First-principles data

Formula, Space group, Theory, Average effective mass of holes in one-shot GW [mₑ]
HfSiO₄, I4₁/amd, "G₀W₀@r2SCAN, with spin-orbit coupling where it matters, averaged at 300 K, over all directions", 2.40
LiSrBi, Pnma, "G₀W₀@r2SCAN, with spin-orbit coupling where it matters, averaged at 300 K, over all directions", 0.209